Computed values

r2SCAN run on Pd14CuBi (space group Amm2, No. 38) finished: unit cell dimension a = 9.108 angstrom, cell parameter along the b axis = 5.617 angstrom, unit-cell edge length c = 9.557 angstrom
r2SCAN run on ordered Mg0.6Zn0.4 (space group C2/m, No. 12), point defect Al_Zn, 1 out of 12 finished: unit cell dimension a = 8.979 angstrom, cell parameter along the b axis = 5.533 angstrom, unit-cell edge length c = 4.460 angstrom, avg. dopant–NN distance (10 neighbors) = 2.903 angstrom, ΔV/V (per-atom volumes) = 0.818 %
r2SCAN run on SrAgAl2Si (space group Imm2, No. 44) finished: unit cell dimension a = 4.233 angstrom, cell parameter along the b axis = 4.440 angstrom, unit-cell edge length c = 11.07 angstrom, density = 4.430 g/cm^3, nearest-neighbor distance averaged over all atoms = 2.706 angstrom, closest atom–atom distance = 2.512 angstrom
r2SCAN run on GaAl2P2As (space group Cm, No. 8) finished: unit cell dimension a = 12.98 angstrom, cell parameter along the b axis = 3.916 angstrom, unit-cell edge length c = 5.536 angstrom
r2SCAN run on Bi2Ge3O9 (space group P63/m), Mg substituting for Bi, 1 in 4 finished: unit cell dimension a = 6.834 angstrom, unit-cell edge length c = 10.11 angstrom, avg. dopant–NN distance (3 neighbors) = 1.990 angstrom, ΔV/V (per-atom volumes) = -2.762 %
r2SCAN run on Fr2AgAuCl6 (space group I4/mmm) finished: unit cell dimension a = 7.352 angstrom, unit-cell edge length c = 11.30 angstrom
r2SCAN run on Hf2Ta3Nb2C7 (space group I4mm, No. 107), point defect B_C (site 6 of 7), doped with 7.14% boron finished: unit cell dimension a = 3.198 angstrom, unit-cell edge length c = 31.67 angstrom, avg. dopant–NN distance (6 neighbors) = 2.267 angstrom, ΔV/V (per-atom volumes) = 0.591 %
r2SCAN run on MgCu2SiS4 (space group Pmn21, No. 31), point defect Cr_Si, 1 out of 4 finished: unit cell dimension a = 7.555 angstrom, cell parameter along the b axis = 6.417 angstrom, unit-cell edge length c = 6.178 angstrom, avg. dopant–NN distance (4 neighbors) = 2.222 angstrom, ΔV/V (per-atom volumes) = 0.811 %
r2SCAN run on ordered YSc1.5In0.5N3 (space group P3m1, No. 156), point defect O_N (site 2 of 6), 1 out of 18 finished: unit cell dimension a = 3.307 angstrom, unit-cell edge length c = 16.07 angstrom, avg. dopant–NN distance (6 neighbors) = 2.357 angstrom, ΔV/V (per-atom volumes) = -0.232 %
PBEsol run on Fe5Pt3PdNi (space group P4mm, No. 99) finished: unit cell dimension a = 2.656 angstrom, unit-cell edge length c = 18.26 angstrom, density = 13.27 g/cm^3, nearest-neighbor distance averaged over all atoms = 2.603 angstrom, closest atom–atom distance = 2.489 angstrom
r2SCAN run on ReGaSi (space group P4/nmm, No. 129), point defect Zn_Ga, 1 out of 16 finished: unit cell dimension a = 3.182 angstrom, unit-cell edge length c = 8.053 angstrom, avg. dopant–NN distance (14 neighbors) = 2.818 angstrom, ΔV/V (per-atom volumes) = -0.110 %
PBEsol run on V2CrB6 (space group P6/mmm, No. 191) finished: unit cell dimension a = 5.138 angstrom, unit-cell edge length c = 2.988 angstrom, density = 5.317 g/cm^3, nearest-neighbor distance averaged over all atoms = 1.895 angstrom, closest atom–atom distance = 1.707 angstrom
r2SCAN run on Ba4Mg3 (space group Cmmm) finished: unit cell dimension a = 6.882 angstrom, cell parameter along the b axis = 11.98 angstrom, unit-cell edge length c = 7.429 angstrom
r2SCAN run on YZrBi (space group I4/mmm, No. 139), point defect Pb_Bi, 1 out of 10 finished: unit cell dimension a = 4.336 angstrom, unit-cell edge length c = 16.97 angstrom, avg. dopant–NN distance (9 neighbors) = 3.136 angstrom, ΔV/V (per-atom volumes) = 0.043 %
PBEsol run on MgMnAu2, (110) thin film, ~9 Å thick finished: unit cell dimension a = 4.521 angstrom, cell parameter along the b axis = 6.393 angstrom, nearest-neighbor distance averaged over all atoms = 2.727 angstrom, height difference Δz between the highest and lowest atoms = 6.960 angstrom
r2SCAN run on SbSeCl, point defect Br_Cl in a sheet, 1 out of 12 finished: unit cell dimension a = 4.009 angstrom, height difference Δz between the highest and lowest atoms = 3.461 angstrom, avg. dopant–NN distance (3 neighbors) = 3.007 angstrom, relative variation of the area per atom = 0.152 %
r2SCAN run on InAl2B2As5 (space group R3m, No. 160) finished: unit cell dimension a = 3.818 angstrom, unit-cell edge length c = 48.10 angstrom
HSE06+D3 run on As2SSe2 (space group C2/m) finished: unit cell dimension a = 14.05 angstrom, cell parameter along the b axis = 3.641 angstrom, unit-cell edge length c = 9.461 angstrom
r2SCAN run on Ta2Ru3Pd3 (space group Pmmm, No. 47) finished: unit cell dimension a = 3.892 angstrom, cell parameter along the b axis = 4.002 angstrom, unit-cell edge length c = 7.585 angstrom
PBEsol run on LaCo2 (space group Fd-3m, No. 227), point defect Ni_Co, 1 out of 16 finished: unit cell dimension a = 7.139 angstrom, avg. dopant–NN distance (6 neighbors) = 2.537 angstrom, ΔV/V (per-atom volumes) = -0.166 %
r2SCAN run on MnCoPd6 (space group P4/mmm) finished: unit cell dimension a = 3.855 angstrom, unit-cell edge length c = 7.817 angstrom
r2SCAN run on Hf2Zn (space group I4/mmm, No. 139), point defect Zr_Hf, 1 out of 18 finished: unit cell dimension a = 3.234 angstrom, unit-cell edge length c = 11.23 angstrom, avg. dopant–NN distance (12 neighbors) = 3.081 angstrom, ΔV/V (per-atom volumes) = 0.257 %
PBEsol run on Cs2Se2O5 (space group P1, No. 1) finished: unit cell dimension a = 5.357 angstrom, cell parameter along the b axis = 6.086 angstrom, unit-cell edge length c = 7.996 angstrom
r2SCAN run on CaSc2MoO6 (space group R3), H substituting for O (4-fold site), 1 in 24 finished: unit cell dimension a = 5.406 angstrom, unit-cell edge length c = 14.49 angstrom, avg. dopant–NN distance (4 neighbors) = 2.204 angstrom